DFT-r2SCAN gives YZr3N4 (C2/m, No. 12) a surface energy γ of the lowest-energy face in its most stable termination of 1.48 J m-2 and a WF of the most easily formed facet in its most stable termination of 1.86 eV.

DD-r2SCANH with spin-orbit coupling predicts that Pb2MgO3 (Pnma, No. 62) has a computed bandgap of 3.10 eV.

DFT-r2SCAN predicts that the (0001) surface of rhombohedral Th2Fe7 (R-3m) (remark: on (0001), nearest to Fe) has an Ea(H2O* dissociation, r2SCAN) of 0.20 eV, a r²SCAN co-adsorption energy of adjacent H2O fragments of -2.03 eV and an ETS for H2O dissociation in r2SCAN of -0.508 eV.

DFT-r2SCAN gives Pt2Ge3 (Pnma, No. 62) a bulk modulus B0 of 134 GPa.